Computed values

Sulfur substituting for chlorine in a sheet of TlOCl (sublattice concentration 1/8) was studied in DFT (r2SCAN), where its net spin magnetic moment per cell equals 1 Bohr magnetons and its largest on-site spin moment equals 0.785 Bohr magnetons.
Within DFT (r2SCAN), a neutral vacancy on the indium sublattice in indium gallium phosphide (InGaP₂) (P3m1) (36-atom supercell) (remark: doubtful) is found to have a net spin magnetic moment per cell of 0.248 Bohr magnetons and a largest on-site spin moment of 0.067 Bohr magnetons.
Cd substituting for In (next to 1 As and 3 Sb) in InAlAsSb (R3m) (1 in 8) was studied in DFT-PBEsol (remark: doubtful: the moment doesn't fit the electron count, so bands are partly filled on this k-mesh), where its net spin magnetic moment per cell equals 0.629 Bohr magnetons and its largest on-site spin moment equals 0.065 Bohr magnetons.
Hf substituting for Cu in delafossite ScCuO2 (R-3m) (1 in 7) was studied in DFT (LDA) (remark: doubtful), where its net spin magnetic moment per cell equals 0.012 Bohr magnetons and its largest on-site spin moment equals 0.004 Bohr magnetons.
Indium substituting for zirconium in zirconium tin oxide (Zr₃SnO₈) (P-43m) (sublattice concentration 1/12) was studied in r2SCAN+D3(BJ), where its net spin magnetic moment per cell equals 0.990 Bohr magnetons and its largest on-site spin moment equals 0.046 Bohr magnetons.
Bromine substituting for selenium (site 5 of 5) in Zr₂Sn₃S₅Se₅ (P3m1) (sublattice concentration 1/15) was studied in r2SCAN+D3(BJ) (remark: doubtful: the moment doesn't fit the electron count, so bands are partly filled on this k-mesh), where its net spin magnetic moment per cell equals 0.510 Bohr magnetons and its largest on-site spin moment equals 0.093 Bohr magnetons.
Within hybrid DFT (HSE06), a neutral gallium-on-manganese antisite in manganese iron gallium nitride (Mn₆FeGaN₂) (Fm-3m) (40-atom supercell) is found to have a net spin magnetic moment per cell of 93.6 Bohr magnetons and a largest on-site spin moment of 3.482 Bohr magnetons.
Within r2SCAN+rVV10, chromium substituting for silver (site 1 of 2) in Ag₃PS₄ (Pmn2₁) (sublattice concentration 1/12) is found to have a net spin magnetic moment per cell of 5 Bohr magnetons and a largest on-site spin moment of 3.981 Bohr magnetons.
P substituting for O (next to 2 Pb) in K2PbO3 (Cmc21) (1 in 18) was studied in DFT (LDA), where its net spin magnetic moment per cell equals 1 Bohr magnetons and its largest on-site spin moment equals 0.680 Bohr magnetons.
Within HSE12s, a neutral Al vacancy (next to 8 Co) in Co3NiAl4 (P4/mmm) (32-atom cell) (remark: doubtful) is found to have a net spin magnetic moment per cell of 12.4 Bohr magnetons.
Within TASK, a neutral vacancy on the palladium sublattice in calcium palladium oxide (CaPdO₃) (P6₃22) (30-atom supercell) is found to have a net spin magnetic moment per cell of 4 Bohr magnetons and a largest on-site spin moment of 0.396 Bohr magnetons.
Within DFT-PBEsol, Bi substituting for Te (site 2 of 2) in CaIn2Te4 (Cccm) (1 in 16) is found to have a net spin magnetic moment per cell of 1 Bohr magnetons and a largest on-site spin moment of 0.274 Bohr magnetons.
Rhodium substituting for tin in strontium tin oxide (Sr₂SnO₄) (Cmce) (sublattice concentration 1/4) was studied in DFT-PBEsol, where its net spin magnetic moment per cell equals 1 Bohr magnetons and its largest on-site spin moment equals 0.524 Bohr magnetons.
Lithium substituting for germanium in hexagonal GeO₂ (sublattice concentration 1/9) was studied in DFT-PBEsol, where its net spin magnetic moment per cell equals 3 Bohr magnetons and its largest on-site spin moment equals 0.698 Bohr magnetons.
Chromium substituting for titanium in ramsdellite TiO₂ (sublattice concentration 1/8) was studied in r2SCAN+rVV10, where its net spin magnetic moment per cell equals 2 Bohr magnetons and its largest on-site spin moment equals 1.735 Bohr magnetons.
Within DFT (r2SCAN), arsenic substituting for sulfur (site 2 of 2) in Rb₂Ag₂GeS₄ (C2/c) (sublattice concentration 1/16) is found to have a net spin magnetic moment per cell of 1 Bohr magnetons and a largest on-site spin moment of 0.311 Bohr magnetons.
Within hybrid DFT (HSE06), Ca substituting for Rb in CsRbOsO4 (I-4) (1 in 4) is found to have a net spin magnetic moment per cell of 1 Bohr magnetons and a largest on-site spin moment of 0.173 Bohr magnetons.
A neutral Rb vacancy (5-fold site) in RbSO2H (C2/m) (40-atom cell) was studied in DFT (LDA), where its net spin magnetic moment per cell equals 0.958 Bohr magnetons and its largest on-site spin moment equals 0.354 Bohr magnetons.
Within DFT-PBEsol, a neutral Na vacancy in NaSr3TaO6 (R-3c) (44-atom cell) is found to have a net spin magnetic moment per cell of 1 Bohr magnetons and a largest on-site spin moment of 0.120 Bohr magnetons.
Lead substituting for gallium (site 2 of 2) in manganese gallium oxide (MnGa₂O₄) (I-4) (sublattice concentration 1/10) was studied in DFT-PBEsol, where its net spin magnetic moment per cell equals 24 Bohr magnetons and its largest on-site spin moment equals 4.037 Bohr magnetons.
Silver substituting for tin (site 1 of 2) in tin sulfide (SnS₂) (R-3m) (sublattice concentration 1/12) was studied in hybrid DFT (HSE06) (remark: doubtful), where its net spin magnetic moment per cell equals 0.500 Bohr magnetons and its largest on-site spin moment equals 0.098 Bohr magnetons.
Sodium substituting for calcium in strontium calcium fluoride (Sr₃CaF₈) (I4/mmm) (sublattice concentration 1/4) was studied in DFT (r2SCAN), where its net spin magnetic moment per cell equals 1 Bohr magnetons and its largest on-site spin moment equals 0.087 Bohr magnetons.
Cadmium substituting for aluminum (13-fold site) in manganese aluminum silicide (Mn₃Al₉Si) (P6₃/mmc) (sublattice concentration 1/18) was studied in DFT (LDA) (remark: doubtful: the moment doesn't fit the electron count, so bands are partly filled on this k-mesh), where its net spin magnetic moment per cell equals 4.037 Bohr magnetons and its largest on-site spin moment equals 1.025 Bohr magnetons.
Within DFT (r2SCAN), lead substituting for indium in InFeB₂O₆ (R-3) (sublattice concentration 1/4) (remark: not the ground state) is found to have a net spin magnetic moment per cell of 19 Bohr magnetons and a largest on-site spin moment of 4.120 Bohr magnetons.
A neutral vacancy on the germanium sublattice (next to 3 Co, 2 Ge and 6 Pd) in palladium cobalt germanide (PdCoGe) (P-62m) (27-atom supercell) was studied in hybrid DFT (HSE06) (remark: not the ground state; doubtful), where its net spin magnetic moment per cell equals 16.35 Bohr magnetons.
Gold substituting for magnesium in MgZnSi₂P₄ (I-4) (sublattice concentration 1/5) was studied in DFT-PBEsol (remark: doubtful), where its net spin magnetic moment per cell equals 0.330 Bohr magnetons and its largest on-site spin moment equals 0.047 Bohr magnetons.
Within r2SCAN+rVV10, lithium substituting for indium in cadmium indium oxide (CdIn₂O₄) (I4₁/amd) (sublattice concentration 1/8) is found to have a net spin magnetic moment per cell of 2 Bohr magnetons and a largest on-site spin moment of 0.256 Bohr magnetons.
Within DFT (r2SCAN), vanadium substituting for tungsten in barium tungsten oxide (BaWO₄) (C2/c) (sublattice concentration 1/4) is found to have a net spin magnetic moment per cell of 0.999 Bohr magnetons and a largest on-site spin moment of 0.232 Bohr magnetons.
Within r2SCAN+D3(BJ), V substituting for Zr (next to 6 S) in Zr3S4Se2 (P-3m1) (8.33% V) (remark: doubtful: the moment doesn't fit the electron count, so bands are partly filled on this k-mesh) is found to have a net spin magnetic moment per cell of 1.101 Bohr magnetons and a largest on-site spin moment of 1.276 Bohr magnetons.
Within PBEsol+D3(BJ), chlorine substituting for oxygen (1-fold site) in SeO₂ (P2₁2₁2₁) (sublattice concentration 1/16) is found to have a net spin magnetic moment per cell of 1 Bohr magnetons and a largest on-site spin moment of 0.515 Bohr magnetons.
Within WC, indium substituting for magnesium (site 2 of 2) in magnesium zinc sulfide (Mg₂ZnS₃) (Cc) (sublattice concentration 1/12) (remark: doubtful: the moment doesn't fit the electron count, so bands are partly filled on this k-mesh) is found to have a net spin magnetic moment per cell of 0.885 Bohr magnetons and a largest on-site spin moment of 0.163 Bohr magnetons.
Molybdenum substituting for tin in strontium tin oxide (SrSnO₃) (Imma) (sublattice concentration 1/8) was studied in rMS-RPBEl, where its net spin magnetic moment per cell equals 2 Bohr magnetons.